Simulation summary

Sc₆Al₂O in Fm3̄m; r²SCAN; √⟨u²⟩ per Cartesian component for Sc at 298 K: 0.090 Å; √⟨u²⟩ per Cartesian component for Al at 298 K: 0.087 Å; √⟨u²⟩ per Cartesian component for O at 298 K: 0.083 Å
K3BS3 in P21/c; r2SCAN+rVV10; √⟨u²⟩ per Cartesian component for K at 298 K: 0.165 Å; √⟨u²⟩ per Cartesian component for B at 298 K: 0.128 Å; √⟨u²⟩ per Cartesian component for S at 298 K: 0.147 Å
BaAuS₆ in P1̄; r2SCAN+rVV10; √⟨u²⟩ per Cartesian component for Ba at 298 K: 0.148 Å; √⟨u²⟩ per Cartesian component for Au at 298 K: 0.113 Å; √⟨u²⟩ per Cartesian component for S at 298 K: 0.132 Å
Ca₂ScMoO₆ in P2₁/c; r2SCAN+U; √⟨u²⟩ per Cartesian component for Ca at 298 K: 0.084 Å; √⟨u²⟩ per Cartesian component for Sc at 298 K: 0.063 Å; √⟨u²⟩ per Cartesian component for Mo at 298 K: 0.055 Å; √⟨u²⟩ per Cartesian component for O at 298 K: 0.082 Å
Mn₂FeCr₃O₈ in R3̄m; r2SCAN+U; √⟨u²⟩ per Cartesian component for Mn at 298 K: 0.073 Å; √⟨u²⟩ per Cartesian component for Fe at 298 K: 0.068 Å; √⟨u²⟩ per Cartesian component for Cr at 298 K: 0.060 Å; √⟨u²⟩ per Cartesian component for O at 298 K: 0.071 Å
K₃Ta₃Si₂O₁₃ in P6̄2m; r²SCAN; √⟨u²⟩ per Cartesian component for K at 298 K: 0.121 Å; √⟨u²⟩ per Cartesian component for Ta at 298 K: 0.066 Å; √⟨u²⟩ per Cartesian component for Si at 298 K: 0.061 Å; √⟨u²⟩ per Cartesian component for O at 298 K: 0.094 Å
alpha-Y₂NCl₃; r²SCAN; √⟨u²⟩ per Cartesian component for Y at 298 K: 0.084 Å; √⟨u²⟩ per Cartesian component for N at 298 K: 0.085 Å; √⟨u²⟩ per Cartesian component for Cl at 298 K: 0.126 Å
Ag₂PdO₂ in Immm; r²SCAN; √⟨u²⟩ per Cartesian component for Ag at 298 K: 0.136 Å; √⟨u²⟩ per Cartesian component for Pd at 298 K: 0.101 Å; √⟨u²⟩ per Cartesian component for O at 298 K: 0.122 Å
K₂ThSeS₂ in C2/m; r2SCAN+rVV10; √⟨u²⟩ per Cartesian component for K at 298 K: 0.146 Å; √⟨u²⟩ per Cartesian component for Th at 298 K: 0.091 Å; √⟨u²⟩ per Cartesian component for Se at 298 K: 0.105 Å; √⟨u²⟩ per Cartesian component for S at 298 K: 0.108 Å
Ca₃BiN in P6₃/mmc; r2SCAN+rVV10; √⟨u²⟩ per Cartesian component for Ca at 298 K: 0.106 Å; √⟨u²⟩ per Cartesian component for Bi at 298 K: 0.108 Å; √⟨u²⟩ per Cartesian component for N at 298 K: 0.096 Å
Mg3TeO6 in R-3; r²SCAN; √⟨u²⟩ per Cartesian component for Mg at 298 K: 0.072 Å; √⟨u²⟩ per Cartesian component for Te at 298 K: 0.052 Å; √⟨u²⟩ per Cartesian component for O at 298 K: 0.074 Å
6H-Ba₃YRu₂O₉; r²SCAN; √⟨u²⟩ per Cartesian component for Ba at 298 K: 0.092 Å; √⟨u²⟩ per Cartesian component for Y at 298 K: 0.061 Å; √⟨u²⟩ per Cartesian component for Ru at 298 K: 0.058 Å; √⟨u²⟩ per Cartesian component for O at 298 K: 0.097 Å